HISS gives interstitial H in amorphous SnO2 (156-atom sample no. 2) (remark: a learned potential made the glass; the activation energy is too high, to judge by measurements on In-Ga-Zn oxides) a long-range migration barrier from the lowest-energy site, charge state +1 of 1.77 eV.